DFT results

* Ba2Sc2O5 in Ima2, compare: mixture: RPBE against the same mixture energy in RPBE above the mixture of its competing phases 3 meV per atom
* tetragonal CuLaC in P4$_{2}$/mmc, #131, compare: mixture: RPBE against the same mixture energy in RPBE above the mixture of its competing phases 165 meV per atom
* orthorhombic Au$_{2}$Ac$_{3}$Si$_{2}$ in Immm, #71, compare: mixture: RPBE against the same mixture energy in RPBE above the mixture of its competing phases 28 meV per atom
* cubic Sn$_{3}$Ca in Pm$\bar{3}$m, #221, compare: mixture: RPBE against the same mixture energy in RPBE above the mixture of its competing phases -12 meV per atom